scalar-relativistic LDA predicts that a pair of neutral Mg and Ba atoms in vacuum (lowest electronic state found, head-on collision, by centre-of-mass energy) (remark: not checked against measurements) has a distance of closest approach r0 at E = 1 eV of 2.679 angstrom, a distance of closest approach r0 at E = 3 eV of 2.219 angstrom, a distance of closest approach r0 at E = 10 eV of 1.782 angstrom, a distance of closest approach r0 at E = 30 eV of 1.436 angstrom, a distance of closest approach r0 at E = 100 eV of 1.059 angstrom and a distance of closest approach r0 at E = 300 eV of 0.783 angstrom.
scalar-relativistic LDA gives a pair of neutral K and Ca atoms in vacuum (lowest electronic state found, head-on collision, by centre-of-mass energy) (remark: not checked against measurements) a distance of closest approach r0 at E = 1 eV of 2.616 angstrom, a distance of closest approach r0 at E = 3 eV of 2.090 angstrom, a distance of closest approach r0 at E = 10 eV of 1.662 angstrom, a distance of closest approach r0 at E = 30 eV of 1.326 angstrom, a distance of closest approach r0 at E = 100 eV of 0.972 angstrom and a distance of closest approach r0 at E = 300 eV of 0.723 angstrom.